Relaxed structures from a DFT study of the asymmetric 12.7° tilt grain boundary about [110], (-6 6 7)/(-7 7 5) in CsCl-type NiAl

They can include metastable forms and reference structures, such as a clean host or a free molecule. Learned potentials proposed many of the starting structures, and made any amorphous part.

A form of the boundary (268 Al and 268 Ni atoms), relaxed in r2SCAN:
536
Lattice="4.05 0 -0.0009 2.025 22.3665 0.0081 -1.9985 -0.4042 69.9977" pbc="T T T"
Al 3.038 11.183 0
Ni 3.038 1.76 0.174
Al 5.062 14.689 0.173
Al 3.038 18.202 0.43
Ni 1.013 5.28 0.494
Ni 3.038 8.785 0.713
Al 5.063 21.722 0.765
Ni 5.063 12.288 0.876
Al 1.013 2.879 1.112
Ni 3.037 15.796 1.067
Al 3.038 6.389 1.404
Ni 5.063 19.317 1.359
Al 1.013 9.893 1.596
Ni 1.013 0.473 1.704
Al 3.038 13.397 1.758
Ni 3.038 3.996 2.047
Al 5.063 16.914 1.975
Ni 1.013 7.502 2.303
Al 3.038 20.433 2.298
Ni 3.038 11 2.474
Al 3.038 1.593 2.646
Ni 5.063 14.505 2.633
Ni 3.038 18.024 2.894
Al 1.013 5.106 2.972
Al 3.038 8.606 3.192
Ni 5.063 21.551 3.232
Al 1.013 12.108 3.348
Al 3.038 15.622 3.528
Ni 1.013 2.708 3.589
Al 5.063 19.147 3.829
Ni 3.038 6.22 3.892
Ni 1.013 9.718 4.074
Al 1.013 0.305 4.174
Ni 3.038 13.221 4.221
Ni 5.063 16.736 4.426
Al 3.038 3.824 4.527
Al 1.013 7.324 4.788
Ni 3.038 20.267 4.767
Al 3.038 10.817 4.947
Ni 3.038 1.421 5.118
Al 5.063 14.328 5.093
Al 3.038 17.859 5.35
Ni 1.013 4.938 5.469
Ni 3.038 8.429 5.683
Al 5.064 21.384 5.7
Ni 1.014 11.924 5.82
Ni 3.039 15.441 5.971
Al 1.013 2.543 6.066
Ni 5.064 18.979 6.3
Al 3.038 6.046 6.383
Ni 1.014 0.135 6.643
Al 1.014 9.528 6.561
Al 3.039 13.03 6.678
Al 5.064 16.562 6.867
Ni 3.038 3.663 7.023
Al 3.039 20.091 7.233
Ni 1.014 7.152 7.297
Ni 3.039 10.634 7.425
Ni 5.064 14.132 7.535
Al 3.039 1.258 7.585
Ni 3.039 17.672 7.789
Al 1.014 4.769 7.971
Al 3.039 8.253 8.187
Ni 5.064 21.21 8.159
Al 1.014 11.735 8.288
Al 3.039 15.258 8.403
Ni 1.014 2.372 8.544
Al 5.064 18.802 8.772
Ni 3.039 5.886 8.897
Al 1.014 -0.036 9.109
Ni 1.014 9.359 9.061
Ni 3.039 12.847 9.132
Ni 5.064 16.365 9.271
Al 3.039 3.496 9.528
Ni 3.039 19.931 9.699
Al 1.014 6.98 9.817
Al 3.039 10.452 9.92
Ni 3.039 1.067 10.035
Al 1.014 13.961 9.973
Al 3.039 17.531 10.208
Ni 1.014 4.614 10.497
Al 5.064 21.037 10.617
Ni 3.039 8.08 10.721
Ni 1.014 11.572 10.761
Ni 3.039 15.091 10.809
Al 1.014 2.216 11.008
Ni 5.064 18.678 11.308
Al 3.039 5.717 11.433
Al 1.014 9.18 11.578
Al 3.039 12.672 11.587
Ni 3.039 22.147 11.588
Al 5.064 16.231 11.659
Ni 3.039 3.353 12.078
Al 3.039 19.751 12.211
Ni 1.014 6.815 12.394
Ni 3.039 10.297 12.419
Ni 1.014 13.794 12.394
Al 3.039 0.921 12.457
Ni 3.039 17.341 12.566
Ni 5.064 20.921 13.023
Al 1.014 4.442 13.053
Al 3.039 7.932 13.249
Al 1.014 11.405 13.245
Al 3.04 14.902 13.208
Ni 1.014 1.976 13.431
Al 5.065 18.652 13.883
Ni 3.04 5.587 13.992
Ni 3.04 12.536 14.048
Ni 5.065 16.041 13.975
Ni 1.015 9.028 14.124
Al 3.039 21.783 14.108
Al 3.039 3.199 14.547
Ni 3.039 0.763 14.779
Al 1.015 13.684 14.831
Al 3.04 17.119 14.843
Al 3.039 10.197 14.925
Al 1.014 6.602 15.013
Ni 3.04 19.401 15.42
Ni 3.04 14.835 15.615
Ni 5.065 20.811 15.601
Ni 1.015 11.346 15.732
Al 1.014 1.744 15.811
Ni 3.04 7.855 15.774
Ni 1.014 4.198 16.279
Al 1.015 15.997 16.338
Al 3.04 12.548 16.511
Al 1.015 9.007 16.646
Al 3.039 5.612 16.742
Al 3.04 21.63 16.761
Al 5.065 18.658 16.905
Ni 3.04 17.231 17.095
Ni 3.039 0.597 17.235
Ni 1.015 13.743 17.277
Al 3.04 3.027 17.367
Ni 3.04 10.248 17.424
Ni 1.014 6.658 17.667
Al 3.04 15.002 18.004
Ni 3.039 19.563 18.03
Ni 1.016 2.064 18.105
Al 1.015 11.491 18.207
Al 3.04 7.976 18.388
Al 5.065 20.912 18.479
Ni 1.016 16.353 18.647
Al 1.016 4.417 18.875
Ni 3.04 12.764 18.966
Ni 1.015 9.232 19.147
Ni 3.04 22.172 19.139
Al 3.041 17.525 19.363
Ni 3.04 5.78 19.529
Al 3.04 1.199 19.587
Al 1.015 14.068 19.675
Ni 5.066 18.807 19.702
Al 3.04 10.515 19.915
Al 1.015 7.032 20.219
Ni 3.041 15.328 20.381
Al 3.041 20.061 20.389
Ni 1.014 2.355 20.493
Ni 1.016 11.823 20.664
Al 3.04 3.659 20.84
Ni 3.04 8.302 20.935
Ni 5.066 21.356 20.92
Al 1.016 16.619 21.034
Ni 1.015 4.898 21.428
Al 3.041 13.093 21.394
Al 1.016 0.209 21.572
Al 1.015 9.584 21.666
Ni 3.041 17.905 21.688
Ni 3.041 1.514 22.124
Al 3.041 6.15 22.106
Ni 1.016 14.386 22.093
Al 5.066 19.175 22.179
Ni 3.041 10.863 22.39
Al 1.016 2.769 22.817
Ni 1.016 7.393 22.756
Al 3.041 15.678 22.768
Ni 3.041 20.417 22.82
Al 1.016 12.156 23.118
Ni 3.041 4.026 23.389
Ni 1.016 16.98 23.419
Al 5.066 21.699 23.393
Al 3.041 8.673 23.469
Ni 3.041 13.457 23.827
Ni 1.017 0.587 24.001
Al 1.016 5.273 23.992
Al 3.041 18.247 24.049
Ni 1.016 9.949 24.162
Al 1.016 14.75 24.503
Al 3.041 1.853 24.616
Ni 3.041 6.516 24.641
Ni 5.066 19.524 24.633
Al 3.041 11.237 24.87
Ni 3.041 16.04 25.173
Al 3.041 20.789 25.242
Ni 1.017 3.113 25.255
Al 1.016 7.784 25.299
Ni 1.016 12.54 25.57
Al 1.016 17.32 25.819
Al 3.042 4.374 25.869
Ni 5.066 22.045 25.854
Ni 3.041 9.049 25.97
Al 3.041 13.819 26.261
Al 1.016 0.945 26.461
Ni 1.017 5.629 26.497
Ni 3.041 18.603 26.45
Al 1.016 10.333 26.656
Ni 1.016 15.108 26.929
Ni 3.042 2.206 27.079
Al 3.042 6.894 27.146
Al 5.066 19.868 27.059
Ni 3.041 11.614 27.338
Al 3.041 16.389 27.592
Al 1.017 3.47 27.716
Ni 3.042 21.134 27.682
Ni 1.017 8.157 27.799
Al 1.016 12.896 28.029
Ni 1.017 17.673 28.235
Al 3.042 0.035 28.296
Ni 3.042 4.733 28.347
Al 3.042 9.431 28.467
Ni 3.042 14.183 28.704
Ni 1.017 1.296 28.915
Al 3.042 18.942 28.871
Al 1.017 5.996 28.984
Ni 1.017 10.703 29.14
Al 1.017 15.464 29.366
Al 3.042 2.561 29.542
Ni 1.017 20.219 29.491
Ni 3.042 7.26 29.632
Al 3.042 11.984 29.813
Ni 3.042 16.745 30.024
Al 3.042 21.482 30.118
Ni 1.017 3.823 30.179
Al 1.017 8.53 30.288
Ni 1.017 13.267 30.487
Ni 3.043 0.38 30.743
Al 1.017 18.02 30.665
Al 3.043 5.092 30.815
Ni 3.042 9.8 30.95
Al 3.042 14.544 31.153
Ni 3.042 19.294 31.302
Al 1.018 1.647 31.366
Ni 1.018 6.356 31.459
Al 1.017 11.079 31.617
Ni 1.017 15.824 31.811
Al 1.017 20.56 31.929
Ni 3.042 2.911 31.997
Al 3.043 7.628 32.11
Ni 3.043 12.355 32.283
Al 3.042 17.098 32.462
Al 1.018 4.182 32.636
Ni 3.043 21.828 32.559
Ni 1.018 8.9 32.765
Al 1.018 13.63 32.951
Ni 1.018 18.371 33.106
Al 3.043 0.73 33.186
Ni 3.043 5.449 33.278
Al 3.043 10.174 33.429
Ni 3.043 14.909 33.608
Al 3.043 19.64 33.74
Ni 1.018 1.996 33.813
Al 1.018 6.723 33.927
Ni 1.018 11.448 34.093
Al 1.018 16.179 34.262
Al 3.043 3.267 34.448
Ni 1.018 20.91 34.369
Ni 3.043 7.994 34.58
Al 3.043 12.722 34.755
Ni 3.043 17.453 34.91
Al 1.018 -0.189 34.999
Ni 1.018 4.536 35.088
Al 1.018 9.267 35.242
Ni 1.018 13.996 35.417
Al 1.019 18.722 35.549
Ni 3.044 1.079 35.628
Al 3.044 5.81 35.735
Ni 3.044 10.541 35.904
Al 3.044 15.266 36.071
Ni 3.044 19.993 36.184
Al 1.019 2.349 36.257
Ni 1.019 7.08 36.39
Al 1.019 11.815 36.568
Ni 1.019 16.54 36.719
Al 1.019 21.259 36.812
Ni 3.044 3.618 36.892
Al 3.044 8.359 37.047
Ni 3.044 13.089 37.232
Ni 1.019 0.161 37.439
Al 3.044 17.808 37.362
Al 1.019 4.891 37.536
Ni 1.019 9.635 37.715
Al 1.019 14.361 37.887
Ni 1.019 19.078 38
Al 3.044 1.429 38.068
Ni 3.045 6.165 38.186
Al 3.044 10.911 38.38
Ni 3.044 15.633 38.538
Al 3.044 20.342 38.631
Ni 1.02 2.695 38.695
Al 1.02 7.446 38.844
Ni 1.019 12.189 39.047
Al 1.019 16.898 39.182
Al 3.045 3.97 39.333
Ni 1.019 21.609 39.254
Ni 3.045 8.722 39.51
Al 3.044 13.459 39.709
Ni 3.044 18.166 39.819
Al 1.02 0.507 39.879
Ni 1.02 5.244 39.973
Al 1.02 10.006 40.185
Ni 1.019 14.729 40.366
Ni 3.045 1.771 40.506
Al 1.02 19.428 40.455
Al 3.045 6.525 40.632
Ni 3.045 11.286 40.858
Al 3.045 15.993 41.013
Al 1.02 3.047 41.127
Ni 3.045 20.694 41.082
Ni 1.02 7.806 41.293
Al 1.02 12.558 41.531
Ni 1.02 17.256 41.651
Al 1.02 21.954 41.702
Ni 3.045 4.316 41.763
Al 3.045 9.093 41.968
Ni 3.045 13.832 42.199
Ni 1.02 0.855 42.316
Al 3.045 18.519 42.281
Al 1.02 5.6 42.405
Ni 1.02 10.375 42.659
Al -1.005 2.121 42.938
Al 1.02 15.095 42.852
Ni 1.02 19.783 42.918
Ni 3.046 6.881 43.069
Al 3.046 11.656 43.341
Ni 1.02 3.387 43.547
Ni 3.045 16.36 43.501
Al 3.045 21.044 43.537
Al 1.021 8.17 43.736
Ni 1.021 12.94 44.028
Ni -1.005 -0.056 44.144
Al 1.02 17.615 44.129
Al 3.046 4.669 44.178
Ni 3.046 9.449 44.427
Al 3.046 14.205 44.699
Ni 3.045 18.876 44.742
Al 1.02 1.2 44.755
Ni 1.021 5.95 44.824
Al 1.021 10.752 45.127
Ni -1.004 2.465 45.365
Ni 1.021 15.473 45.357
Al 1.02 20.137 45.381
Al 3.046 7.239 45.495
Ni 3.046 12.04 45.836
Al 1.021 3.742 45.948
Al 3.046 16.716 46.006
Ni 3.045 21.402 45.997
Ni 1.021 8.532 46.17
Al 1.021 13.316 46.528
Al -1.004 0.29 46.605
Ni 3.046 5.009 46.578
Ni 1.021 17.964 46.609
Al 3.046 9.833 46.879
Ni 1.021 1.573 47.178
Al 1.021 6.311 47.229
Ni 3.046 14.596 47.241
Al 3.046 19.22 47.18
Ni 1.021 11.126 47.607
Al -1.004 2.814 47.818
Ni 3.046 7.604 47.905
Al 1.021 15.839 47.892
Ni 1.021 20.475 47.874
Ni 1.02 4.084 48.309
Al 3.046 12.405 48.332
Al 3.046 21.78 48.426
Al 1.021 8.896 48.604
Ni 3.046 17.091 48.569
Al 3.046 5.37 48.964
Ni -1.004 0.633 49.078
Ni 1.021 13.687 49.062
Al 1.022 18.33 49.157
Ni 3.046 10.167 49.334
Ni 3.047 19.634 49.504
Al 1.021 1.928 49.608
Ni 1.021 6.661 49.616
Al 3.047 14.957 49.779
Al 1.021 11.474 50.082
Ni -1.004 3.182 50.296
Al 3.046 7.922 50.322
Al 1.022 20.79 50.41
Ni 1.022 16.209 50.468
Al 1.021 4.465 50.635
Ni 1.021 -0.183 50.858
Ni 3.047 12.758 50.85
Ni 1.022 9.225 51.032
Al 3.046 17.573 51.122
Ni 3.046 5.636 51.351
Al -1.003 1.078 51.518
Al 1.022 14.013 51.609
Al 3.047 10.498 51.79
Ni 3.046 19.925 51.892
Ni 1.022 2.426 51.968
Al 1.021 6.987 51.993
Ni 3.048 15.331 52.33
Ni 1.022 11.741 52.573
Al 1.021 18.963 52.631
Ni 3.047 8.246 52.721
Ni 1.023 21.392 52.762
Ni 1.022 4.759 52.903
Al -1.003 3.331 53.093
Al 1.022 0.359 53.236
Al 1.023 16.377 53.256
Al 3.047 12.982 53.352
Al 1.022 9.441 53.486
Al 3.047 5.992 53.659
Ni 3.048 17.791 53.718
Ni 1.022 14.134 54.224
Al 3.048 20.245 54.187
Ni 3.047 10.644 54.265
Ni -1.003 1.178 54.397
Ni 1.022 7.154 54.382
Ni 1.022 2.588 54.577
Al 3.047 15.387 54.985
Al 1.022 11.792 55.073
Al 1.022 4.87 55.155
Al 3.047 8.305 55.166
Ni 1.022 21.226 55.219
Al 1.023 18.79 55.451
Al 1.023 0.206 55.889
Ni 1.022 9.453 55.95
Ni 3.047 12.962 55.873
Ni -1.003 5.948 56.022
Ni 1.022 16.402 56.005
Al -1.003 3.337 56.114
Ni 3.048 20.013 56.567
Al 1.023 14.057 56.748
Al 1.022 7.087 56.789
Al 3.047 10.584 56.753
Al 3.048 17.548 56.944
Ni -1.003 1.069 56.974
Ni 1.022 4.648 57.431
Al 1.023 21.068 57.54
Ni 3.047 8.195 57.603
Ni 1.022 11.692 57.579
Ni 3.047 15.174 57.603
Al 1.023 2.238 57.786
Ni 1.023 18.636 57.92
Al -1.002 5.759 58.339
Ni 1.022 -0.158 58.409
Al 1.022 9.318 58.411
Al 3.048 12.809 58.42
Al 1.023 16.272 58.565
Ni -1.002 3.311 58.69
Al 3.048 19.773 58.99
Ni 1.022 6.898 59.188
Ni 3.047 10.417 59.237
Ni 1.023 13.909 59.276
Al -1.002 0.952 59.381
Ni 3.048 17.375 59.5
Al 1.023 4.458 59.79
Al 3.047 8.028 60.024
Ni 1.023 20.922 59.963
Al 1.023 11.538 60.078
Al 3.048 15.009 60.18
Ni 1.022 2.058 60.298
Al 1.023 18.493 60.469
Ni -1.002 5.624 60.726
Al 1.023 -0.342 60.88
Ni 1.023 9.142 60.865
Ni 3.048 12.63 60.936
Ni 1.023 16.103 61.101
Al -1.002 3.187 61.226
Ni 3.048 19.617 61.453
Al 1.023 6.731 61.594
Al 3.048 10.255 61.71
Ni -1.002 0.78 61.838
Al 1.023 13.736 61.811
Al 3.048 17.221 62.027
Ni 1.023 4.317 62.208
Al 1.023 20.731 62.412
Ni -1.002 7.857 62.463
Ni 1.023 11.355 62.572
Ni 3.048 14.837 62.701
Al 1.023 1.898 62.764
Ni 1.023 18.326 62.975
Al -1.002 5.427 63.13
Al 1.023 8.959 63.319
Al 3.048 12.461 63.437
Ni 3.048 21.854 63.354
Al 1.023 15.944 63.615
Ni -1.002 3.01 63.698
Al 3.048 19.446 63.931
Ni 1.023 6.548 64.027
Ni 3.048 10.065 64.178
Al -1.002 0.606 64.298
Ni 1.023 13.561 64.314
Ni 3.049 17.051 64.529
Al 1.023 4.13 64.647
Al -1.002 7.661 64.904
Ni 1.023 20.568 64.88
Al 1.023 11.172 65.051
Ni 1.024 1.723 65.23
Al 3.049 14.665 65.21
Al 1.024 18.165 65.47
Ni -1.001 5.253 65.571
Ni 1.024 8.768 65.776
Al 3.049 21.684 65.824
Ni 3.048 12.271 65.923
Ni 1.023 15.769 66.105
Al -1.001 2.842 66.168
Ni 3.049 19.281 66.408
Al 1.023 6.367 66.469
Al 3.049 9.881 66.65
Ni -1.001 0.438 66.766
Al 1.024 13.383 66.805
Al 3.049 16.883 67.026
Ni 1.024 3.965 67.104
Ni -1.002 7.485 67.364
Al 1.024 20.397 67.352
Ni 1.024 10.99 67.524
Al 1.024 1.556 67.7
Ni 3.049 14.487 67.695
Al -1.001 5.075 68.022
Ni 1.024 17.993 67.95
Al 1.024 8.592 68.239
Ni 3.049 21.516 68.294
Al 3.049 12.096 68.401
Ni -1.001 2.672 68.638
Al 1.024 15.6 68.594
Ni 1.024 6.194 68.93
Al 3.049 19.111 68.885
Ni -1.001 9.701 69.122
Al -1.001 0.267 69.232
Ni 1.024 13.204 69.284
Ni 3.049 16.709 69.503
Al 1.024 3.787 69.568
Al -1.001 7.3 69.825
Ni 1.024 20.229 69.823
